DFT results

monoclinic RbSiH<sub>2</sub> (C2) by r²SCAN -> average distance from the Si site to its 2 nearest neighbors 1.540 Å